DFT results

[MEAM (force field)] MnCo (Pmma, orthorhombic), ε_biax = +1% in the (001) plane, all other strains zero: lowest optical-branch frequency at the BZ center (negative for an imaginary mode) = 123.1 cm⁻¹
[r2SCAN+rVV10] Hf2S2SeTe (P3m1, trigonal): formation energy per atom = -1.5 eV atom⁻¹
[MACE-MPA-0 (machine-learned potential)] NaIrS2 (R-3m, rhombohedral): V/N = 22 Å³ per atom
[DFT-r2SCAN] HfZr2NbN4 (Pmm2, orthorhombic): room-temperature resistivity = 34 μΩ cm
[DFT-r2SCAN] Tl4SbAsBi2 (I-4, tetragonal) (remark: without LO-TO splitting): highest phonon wavenumber at q = 0 (without LO–TO splitting) = 165 cm⁻¹
[rVV10] VZrPtS6 (P3m1, trigonal), with the lattice vectors of HfZrPtS6 (remark: without LO-TO splitting): highest phonon wavenumber at q = 0 (without LO–TO splitting) = 329 cm⁻¹
[r2SCAN+D3(BJ)-ATM] MgSb2O6 (P-31m): lowest optical-branch frequency at the BZ center (negative for an imaginary mode) = 121.5 cm⁻¹, direction-averaged optical dielectric constant = 3.536, polarization-averaged long-wavelength refractive index = 1.881, optical birefringence (extraordinary minus ordinary) = -0.191 [measured: MgSb2O6 (bystromite, P42/mnm): refractive index 1.885 (at 589 nm)]
[SOGGA] Au2ZnGe (Fm-3m, cubic): V/N = 16 Å³ per atom